We ran r2SCAN meta-GGA on an O atom (bonded to 3 In; 3.71 Å from the defect) at interstitial H (charge -1; as a hydroxyl; nearest metals In at 2.5 Å, In at 2.5 Å, In at 2.7 Å, Zn at 2.8 Å and Zn at 2.8 Å) in amorphous InGaZnO₄ generated with a cooling rate of 3 K/ps (remark: not checked against measurements; a learned potential made the glass; it may ionize in a larger cell; metals trap two of the electrons, and in HSE06 such forms are almost never as stable as charge +1; includes a lasting rearrangement of the glass; without the cell's charged background, about 0.2 eV higher per unit of positive charge; with the core hole its sign may differ) and found that its O 1s XPS binding energy shift (initial-state approximation) referenced to the mean of all O sites in the defect-free film is -0.36 eV and its initial-state ΔBE(O 1s) vs. the same atom without the defect is 0.15 eV.